First-principles data

Formula & Symmetry & Theory & Result \\
\hline
NaBr·2H$_{2}$O & P2$_{1}$/c, monoclinic & r2SCAN+rVV10 & conduction-band effective mass along b 0.42 m0; electron effective mass in a direction tilted 12 degrees from the perpendicular to the ab plane 0.43 m0; electron effective mass at 12° from the a axis 0.45 m0 \\
SrGaAtO$_{6}$ & P-31c, trigonal & r2SCAN shifted to the HSE06 gap & photon energy at which the direct absorption coefficient reaches 1 μm⁻¹ 3.22 eV; theoretical blueshift of the absorption onset from the bandgap 0.30 eV; photon energy at which the direct absorption coefficient reaches 10 μm⁻¹ 3.62 eV; direct optical absorption coefficient α at λ = 589 nm 0.00 per μm; photovoltaic efficiency limit of a 0.5 μm film from direct optical transitions 2.8 % \\
ordered Sr$_{0.25}$Ca$_{0.75}$CO$_{3}$ & R32, rhombohedral & DFT (r2SCAN) & C 2p PDOS per atom integrated over occupied states 1.4; C 2p-band center vs. VBM (occupied states) -5.92 eV; O 2p PDOS per atom integrated over occupied states 4.9; O 2p-band center vs. VBM (occupied states) -3.07 eV \\
NaBaCr$_{2}$F$_{9}$ (sodium barium chromium fluoride) & P2$_{1}$/c, monoclinic & r2SCAN+U & theoretical minimum direct band gap 3.84 eV \\
bismuth indate & R-3, rhombohedral & DFT (r2SCAN) & In 5p PDOS per atom integrated over occupied states 0.7; In 5p-band center vs. VBM (occupied states) -3.53 eV; O 2p PDOS per atom integrated over occupied states 5.0; O 2p-band center vs. VBM (occupied states) -2.65 eV \\
Ca$_{2}$LaAgSe$_{4}$ (calcium lanthanum silver selenide) & P2/m, monoclinic & r2SCAN+rVV10 shifted to the HSE06 gap & n(589 nm) at 38° from the a axis 2.63; RI at 589 nm (along b) 2.66; principal refractive index at 589 nm (axis inclined 19° to c) 2.69 \\
C8H6ClF3N2O4 & P-1 & r2SCAN+rVV10 & mean atoms-in-molecules (AIM) basin volume for C 9.1 Å3; mean atoms-in-molecules (AIM) basin volume for H 4.9 Å3; mean atoms-in-molecules (AIM) basin volume for O 16.4 Å3; mean atoms-in-molecules (AIM) basin volume for N 13.5 Å3; mean atoms-in-molecules (AIM) basin volume for Cl 5.4 Å3; mean atoms-in-molecules (AIM) basin volume for F 15.1 Å3 \\
Co-Ru-Al compound CoRu$_{2}$Al$_{3}$ & P4/mmm, tetragonal & DFT (r2SCAN) & mean net atomic charge of Co from Bader analysis -1.64 e; mean net atomic charge of Ru from Bader analysis -2.20 e; mean net atomic charge of Al from Bader analysis 2.02 e \\
Au-Al-Sn compound AuAlSn & P4/nmm, tetragonal & DFT (r2SCAN) & R(450 nm) 74 %; R(550 nm) 75 %; R(633 nm) 76 %; R(650 nm) 76 % \\
La$_{2}$IrZn$_{3}$Ge$_{4}$ (lanthanum iridium zinc germanide) & P-4m2, tetragonal & DFT (r2SCAN) & N(E$_{F}$) 0.45 per eV per atom \\
ordered Hf$_{0.5}$Ti$_{0.5}$Zn$_{3}$ & P-6m2, hexagonal & DFT (r2SCAN) & volume 15.1 A^3/atom \\
VRh3 & Pmmn & DFT (r2SCAN) & mean net atomic charge of V from Bader analysis 1.26 e; mean net atomic charge of Rh from Bader analysis -0.42 e \\
ordered Ba$_{0.2}$Sr$_{0.8}$S & Immm, orthorhombic & r2SCAN+rVV10 & zz component of the Ba electric-field-gradient tensor in its principal axis system 4.52 ×10²¹ V/m²; Ba quadrupolar asymmetry parameter η$_{Q}$ 0.95; Ba NQCC (absolute value) 25.8 MHz; max. NQR freq. (Ba) 14.7 MHz \\
HfVAu4 & P4/mmm & DFT (r2SCAN) & theoretical E$_{gap}$ 0.00 eV \\
Co-Pt-Cu compound CoPt$_{9}$Cu$_{2}$ & P4/mmm, tetragonal & DFT (r2SCAN) & Fermi-level DOS including spin-orbit effects 0.80 per eV per atom; cohesive energy with SOC 5.02 eV atom⁻¹ \\
K$_{2}$Pb(BO$_{3}$)$_{2}$ & R-3m, rhombohedral & DFT (r2SCAN) & mean atoms-in-molecules (AIM) basin volume for K 17.7 Å3; mean atoms-in-molecules (AIM) basin volume for Pb 13.3 Å3; mean atoms-in-molecules (AIM) basin volume for B 1.7 Å3; mean atoms-in-molecules (AIM) basin volume for O 15.5 Å3 \\